Simulation summary

With r2SCAN on HSE06 geometries, we obtain for a pair made of hafnium replacing aluminum and yttrium replacing aluminum in wurtzite aluminum nitride (charge 0, spin 1/2, about C1 symmetry, nucleus: Al with 4 N at 1.88 to 1.89 Å, 5.31 Å from the atom with the most spin) a ²⁷Al quadrupolar coupling constant of 1.73 MHz and a spin-up minus spin-down electron count in the atom's Voronoi cell of 0.007 electrons.
With PBEsol on HSE06 geometries, we obtain for Cl on O's site next to Ge on Al's site in α-Al2O3 [R-3c] (charge -1, spin 1/2, about C1 symmetry, nucleus: Al with 6 O at 1.87 to 2.06 Å, 2.82 Å from the atom with the most spin) a ²⁷Al quadrupolar coupling constant of 2.78 MHz and a spin-up minus spin-down electron count in the atom's Voronoi cell of 0.064 electrons.